DFT results

Fr2HgPdCl6 [I4/mmm, #139] / r²SCAN+rVV10 / V/N: 29.5 Å3/atom
Sr3Cu4Sn4 [I-43m], 119Sn Mössbauer spectrum / r2SCAN / chemical isomer shift of tin relative to SnO2 or CaSnO3: 1.98 mm/s / ΔEQ(Sn): 0.26 mm/s / main component Vzz of the EFG tensor at Sn: -3.13 ×10²¹ V/m² / asymmetry parameter of the electric field gradient at Sn: 0.00
SrPdPt2Ga4 [R-3m] / r2SCAN / spectral width of the hyperbolic regime: 0.00 eV / interband ε2 averaged over 800–2500 nm: 37
PuTa3O10 [Fddd, #70] / r2SCAN / energy separation to the next valence band of the same spin: 0.00 eV / E_VBM − E_VBM(opposite spin): 0.99 eV
Ba2HgS5 [Pnma] / HSE06 / theoretical bandgap: 2.67 eV
Pd5InAl2 [I4/mmm, #139] / r2SCAN / Bader partial charge averaged over Pd sites: -0.95 e / Bader partial charge averaged over In sites: 0.75 e / Bader partial charge averaged over Al sites: 1.99 e
Tm2Ni3B6 [Cmmm] / r2SCAN / product of resistivity and electron mean free path along the least favourable axis: 24.0 ×10⁻¹⁶ Ω m² / charge-current spin polarization Pj: 7 %
NdMgCu4 [F-43m, #216] / r2SCAN / smallest copper–copper separation d_min: 2.53 Å / shortest Mg–Cu bond length: 3.01 Å / shortest Nd–Cu bond length: 3.02 Å
Ba3Ag4Al4 [I-43m] / r2SCAN / site-resolved magnetic moment (Ba): 0.04 μ_B
Bi4Mn3ScO12 [C2, #5] / r²SCAN+U / size of the spin moment per manganese atom with spin-orbit interaction included: 3.38 μ_B / net spin moment μS from a spin-orbit calculation: 11.98 μB per formula unit
Y2CoAl4Si2 [I4/mmm, #139] / r2SCAN / product of resistivity and electron mean free path along the least favourable axis: 102 ×10⁻¹⁶ Ω m²
Sc6Pd5Au [Cmmm, #65] / r2SCAN / wavelength of the dip in reflectivity: 440 nm / R at the reflectance dip: 21 %
SrCeO2I [Cmcm, #63] / r²SCAN+U / I 5p PDOS per atom integrated over occupied states: 5.6 / occupied I 5p band center relative to the valence band maximum: -4.38 eV
EuYCuSeS2 [Cmcm, #63] / r2SCAN / ΔE_hull: 18 meV/atom / cohesion energy: 4.97 eV/atom / mass per unit volume: 5.48 g cm⁻³
Ca2Cu4AlGe3 [P-4m2, #115] / r2SCAN / C11: 155 GPa / C12: 27.9 GPa / C13: 71.0 GPa / C33: 140 GPa / C44: 48.9 GPa / C66: 41.3 GPa
Ba6P2NS [P2_1/c, #14] / r²SCAN+rVV10 / S 3p PDOS per atom integrated over occupied states: 5.3 / occupied S 3p band center relative to the Fermi level: -3.69 eV
Ag4Zn3 [P6/mmm, #191] / r2SCAN / Bader partial charge averaged over Ag sites: -0.09 e / Bader partial charge averaged over Zn sites: 0.13 e
Mn3VCl8 [R-3m, #166] / r²SCAN+U+rVV10 / average spin moment per Mn atom including induced moments: 5 μ_B / average spin moment per V atom including induced moments: 3 μ_B
Ca2YMg6 [P6/mmm, #191] / r2SCAN / main component Vzz of the EFG tensor at Ca: -0.23 ×10²¹ V/m² / asymmetry parameter of the electric field gradient at Ca: 0.00 / size of the Ca NMR quadrupolar coupling CQ: 0.229 MHz / highest Ca NQR frequency: 0.049 MHz / main component Vzz of the EFG tensor at Y: -1.63 ×10²¹ V/m² / asymmetry parameter of the electric field gradient at Y: 0.00
ordered Hf0.375Zr0.625N [R-3m, #166] / HSE06 / theoretical bandgap: 0.00 eV
ZrMo6S8 [R-3, #148] / r²SCAN shifted to the HSE06 gap / RI (long-wavelength limit): 4.82 / high-frequency dielectric constant: 23.3 / refractive index at a wavelength of 589 nm: 4.18 / long-wavelength birefringence: 0.914 / birefringence at 589 nm: 0.417 / threshold energy for direct absorption of 1 per micrometer: 0.75 eV
Fe4O3F5 [Pc, #7] / r²SCAN+U shifted to the HSE06 gap / nb(589 nm): 2.07 / refractive index at 589 nm in a direction 32° from the a axis: 2.15 / principal index of refraction at λ = 589 nm with vibration direction 25° from c: 2.58
Tl3Ba2US6 [C2/m, #12] / r²SCAN+rVV10 / B/G ratio: 2.06 / longitudinal wave velocity: 3.07 km s⁻¹ / S-wave velocity VS: 1.66 km s⁻¹ / Debye sound velocity vD: 1.86 km s⁻¹ / Debye temperature (ΘD): 178 K / minimal lattice thermal conductivity (k_min): 0.37 W/(m K)
Tl2PrSmS4 [P2/m, #10] / r²SCAN+rVV10 / shortest Sm–S bond length: 2.81 Å / shortest Pr–S bond length: 2.86 Å / shortest Tl–S bond length: 3.21 Å